Calculated properties

Task: estimate the N12 result for Au5AgTi4 [Cmmm, orthorhombic].
Answer: calculated band gap 0.0 eV

Task: estimate the HSE12s result for the (101) surface of Sc4La2Ge3O2 [I4/mmm, tetragonal] (thickness t = 12.6 Å).
Answer: calculated band gap 0.0 eV

Task: estimate the GW (G₀W₀@PBEsol) result for As2OS2 [P1, triclinic].
Answer: calculated band gap 2.0 eV

Task: estimate the GGA-PBEsol result for the (010) surface of SrTeO4 (strontium tellurate) [P2/c, monoclinic] (thickness t = 6.0 Å).
Answer: calculated band gap 2.0 eV

Q: What does OFR2 give for AuCuSn [P4/nmm]?
A: The calculated band gap is 0.0 eV.

Task: estimate the r²SCAN result for Au16Pt3PdU4 [P-43m, cubic].
Answer: calculated band gap 0.0 eV

Q: What does r²SCAN give for the (10-10) surface of Hf3Cu4Si2 [P-62m] (21.6 Å film)?
A: The calculated band gap is 0.0 eV.

Q: What does HISS give for the (101) surface of In5Hf4Mg [P4/mmm, tetragonal] (thickness t = 12.2 Å)?
A: The calculated band gap is 0.0 eV.